Calculated properties

According to GGA-PBEsol, intermetallic Au$_{2}$Al [Cmc2$_{1}$] has a volume per atom of 16 Å³ per atom.
At the r2SCAN meta-GGA level, intermetallic Ni$_{7}$Ru [P$\bar{6}$m2] shows a volume per atom of 11 Å³ per atom.